Computed values

r2SCAN+rVV10 run on Gd-doped, O-deficient tetragonal HfO2 (P42/nmc) with Gd on 12.5% of cation sites and compensating vacancies on 3.12% of O sites, εxx = εyy = 0% referred to the polar phase's (001) plane, this phase's own lowest-energy orientation, one SQS realization, Hf28Gd4O62 (remark: the tetragonal cell is distorted, and is tetragonal only on average) finished: mean Bader charge on Gd atoms = 2.21 e